Simulation summary

crystal; system; theory; remark; log10 of the thermal desorption rate constant k_des in s⁻¹ at 200 °C; log10 of the thermal desorption rate constant k_des in s⁻¹ at 300 °C; log10 of the thermal desorption rate constant k_des in s⁻¹ at 400 °C
adsorbed H2O on Cu(111); -; detailed balance with unit sticking on rev-vdW-DF2; this method missed its lab check on binding energies; 11.7; 12.1; 12.3
adsorbed Co(CH2CHCH2)(CO)3 on Co(0001); -; detailed balance with unit sticking on rev-vdW-DF2; this method missed its lab check on binding energies; -8.2; -3.5; -0.2
adsorbed C2H2 on Mo(111); -; detailed balance with unit sticking on r²SCAN+rVV10//rev-vdW-DF2; the same calculation in rev-vdW-DF2 missed its lab check on binding energies; -23.4; -16.3; -11.4
Al(CH3)Cl2 adsorbed on the Al-terminated RuAl(100) surface; -; detailed balance with unit sticking on RPBE//rev-vdW-DF2; the same calculation in rev-vdW-DF2 missed its lab check on binding energies; 4.1; 6.5; 8.1
SiBr2Cl2/TiSi(210) adsorption system (Si-terminated surface, crystal axes chosen so that b < c < a); -; detailed balance with unit sticking on optB88-vdW//rev-vdW-DF2; the same calculation in rev-vdW-DF2 missed its lab check on binding energies; 8.9; 10.2; 11.1
cyclic adsorbate cyclo[CH2CH2CH2CHCH] on a Ru(10-15) slab; -; detailed balance with unit sticking on rev-vdW-DF2; this method missed its lab check on binding energies; -3.2; 0.4; 2.9
SiBr3Cl adsorbate on the silicon-terminated (112) face of tetragonal-phase MoSi2; -; detailed balance with unit sticking on optB88-vdW//rev-vdW-DF2; the same calculation in rev-vdW-DF2 missed its lab check on binding energies; 10.8; 11.8; 12.4
SiF4 adsorbed on Si-terminated tetragonal WSi2(112); -; detailed balance with unit sticking on optB88-vdW//rev-vdW-DF2; the same calculation in rev-vdW-DF2 missed its lab check on binding energies; 12.3; 12.6; 12.8
Rh(CH2CHCHCH2)Cp adsorbed on Rh(111); -; detailed balance with unit sticking on rev-vdW-DF2; "this method missed its lab check on binding energies; some starts fell apart, so it may be short-lived"; -12.5; -7.3; -3.7
AlHCl2 on Al/Sc-terminated Al3Sc(111); -; detailed balance with unit sticking on r²SCAN+rVV10//rev-vdW-DF2; the same calculation in rev-vdW-DF2 missed its lab check on binding energies; -1.7; 1.5; 3.6
CH3Cl adsorbed on Si/Ti-terminated C54-TiSi2(131) (axes a < b < c); -; detailed balance with unit sticking on rev-vdW-DF2; this method missed its lab check on binding energies; 5.9; 7.5; 8.5
AlH2Br adsorbed on Al-terminated γ-TiAl(110); -; detailed balance with unit sticking on optB88-vdW//rev-vdW-DF2; "the same calculation in rev-vdW-DF2 missed its lab check on binding energies; a bond is so stretched that an adsorbate may be little more than its pieces"; -4.3; -0.6; 2.0
SiI3OH adsorbed on the Si-terminated Mo3Si(110) surface; -; detailed balance with unit sticking on rev-vdW-DF2; this method missed its lab check on binding energies; -6.1; -2.0; 0.9
surface-bound SiO on aluminum-terminated θ-CuAl2(001); -; detailed balance with unit sticking on optB88-vdW//rev-vdW-DF2; the same calculation in rev-vdW-DF2 missed its lab check on binding energies; -10.7; -6.0; -2.6
NH3 adsorbed on the Si-terminated NiSi2(111) surface; -; detailed balance with unit sticking on r²SCAN+rVV10//rev-vdW-DF2; the same calculation in rev-vdW-DF2 missed its lab check on binding energies; 6.2; 7.7; 8.8
NH3 adsorbed on Si-terminated HfSi(210) (axes b < c < a); -; detailed balance with unit sticking on RPBE//rev-vdW-DF2; the same calculation in rev-vdW-DF2 missed its lab check on binding energies; 6.7; 8.1; 9.1
SiBrCl3 adsorbed on Si-terminated ZrSi2(021) (axes c < a < b); -; detailed balance with unit sticking on optB88-vdW//rev-vdW-DF2; the same calculation in rev-vdW-DF2 missed its lab check on binding energies; 11.7; 12.4; 12.9
Ir(CH2CHCH2)3 adsorbed on Ir(111); -; detailed balance with unit sticking on r²SCAN+rVV10//rev-vdW-DF2; the same calculation in rev-vdW-DF2 missed its lab check on binding energies; -0.3; 2.8; 5.0
CO on Co/Si-terminated CoSi2(110); -; detailed balance with unit sticking on RPBE//rev-vdW-DF2; the same calculation in rev-vdW-DF2 missed its lab check on binding energies; 1.7; 4.1; 5.8
HBr adsorbed on Al-terminated Al3Ta(110); -; detailed balance with unit sticking on rev-vdW-DF2; this method missed its lab check on binding energies; 11.1; 11.5; 11.8
SiI3OCH3 adsorbed on the Si-terminated TaSi2(10-12) surface; -; detailed balance with unit sticking on rev-vdW-DF2; this method missed its lab check on binding energies; 11.3; 12.4; 13.2
adsorbed BH3 on W(110); -; detailed balance with unit sticking on rev-vdW-DF2; this method missed its lab check on binding energies; -16.4; -10.6; -6.5
Pt(PF3)4 adsorbed on Si-terminated PtSi(011) (axes b < a < c); -; detailed balance with unit sticking on optB88-vdW//rev-vdW-DF2; the same calculation in rev-vdW-DF2 missed its lab check on binding energies; 10.1; 11.3; 12.1
CH2CCHCCH on Al/Rh-terminated RhAl(110); -; detailed balance with unit sticking on RPBE//rev-vdW-DF2; the same calculation in rev-vdW-DF2 missed its lab check on binding energies; 0.6; 3.9; 6.3
Al(C2H5)2(EtCp) adsorbed on Al/Ir-terminated IrAl(110); -; detailed balance with unit sticking on rev-vdW-DF2; this method missed its lab check on binding energies; -13.7; -7.5; -3.2
cyclo[CH2CH2CH2CHCH] adsorbate on IrSi(011) with Si termination (axes b < a < c); -; detailed balance with unit sticking on r²SCAN+rVV10//rev-vdW-DF2; the same calculation in rev-vdW-DF2 missed its lab check on binding energies; 3.5; 6.0; 7.8
surface-bound C2H4 on (001)-oriented, Mo/N-terminated beta-phase Mo2N; -; detailed balance with unit sticking on rev-vdW-DF2; this method missed its lab check on binding energies; 0.1; 3.0; 5.0
CH4 adsorbed on the Si-terminated NbSi2(10-12) surface; -; detailed balance with unit sticking on r²SCAN+rVV10//rev-vdW-DF2; the same calculation in rev-vdW-DF2 missed its lab check on binding energies; 11.4; 11.5; 11.5
HMe-amd adsorbed on Si-terminated MnP-type RhSi(011) (axes b < a < c); HMe-amd: N,N'-dimethylacetamidine; detailed balance with unit sticking on r²SCAN+rVV10//rev-vdW-DF2; the same calculation in rev-vdW-DF2 missed its lab check on binding energies; -5.8; -1.8; 1.1
SiH2I2 on Ni/Si-terminated NiSi(111); -; detailed balance with unit sticking on r²SCAN+rVV10//rev-vdW-DF2; "the same calculation in rev-vdW-DF2 missed its lab check on binding energies; some starts fell apart, so it may be short-lived"; 9.6; 10.7; 11.5
TiCl3 adsorbed on the Al-terminated Al3Ti(110) surface; -; detailed balance with unit sticking on RPBE//rev-vdW-DF2; the same calculation in rev-vdW-DF2 missed its lab check on binding energies; 2.1; 4.7; 6.6
TaF3 on N-terminated ε-TaN(10-11); -; detailed balance with unit sticking on optB88-vdW//rev-vdW-DF2; the same calculation in rev-vdW-DF2 missed its lab check on binding energies; -33.5; -24.6; -18.4